When SiHMe3 adsorbed on bare C54-TiSi2(001) (coverage 0.64 per nm², intact) is calculated with r2SCAN+rVV10 (remark: the thin slab distorts; the surface is metastable, as it has a lower form; at best metastable, as a reacted form is lower in r2SCAN+rVV10), the net Bader charge on the adsorbate is -0.02 e and the work function change on adsorption is -0.45 eV.
When the etch step (*Ge)(*GeH)(*Si)Si(OH) + H2O(g) → (*Ge)(*Si)Si(OH)2 + *GeH2 (H2O breaking the Si-Ge dimer bond) on OH/H-terminated Si0.5Ge0.5(100) (OH on Si and H on Ge in each dimer, alternating sides of the row) (at the Si that starts bonded to O at 1.66, Si at 2.36, Ge at 2.40 and Ge at 2.46 Å, whose 2.46 Å bond breaks, 1.22 nm² cell) is calculated with transition-state theory on RPBE//r2SCAN+rVV10 (remark: r2SCAN+rVV10 missed its lab check on barriers; one random arrangement of the alloy), the log10 of the rate of crossing the barrier in s⁻¹ (from the gas at 1 Torr, per free site, 25 °C) is -19.6, the log10 of the rate of crossing the barrier in s⁻¹ (from the gas at 1 Torr, per free site, 250 °C) is -10.1, the log10 of the rate of crossing the barrier in s⁻¹ (from the gas at 1 Torr, per free site, 600 °C) is -5.0, the log10 of the rate constant of crossing the barrier in s⁻¹ (from the adsorbed state, 25 °C) is -12.9 and the log10 of the rate constant of crossing the barrier in s⁻¹ (from the adsorbed state, 250 °C) is -2.2.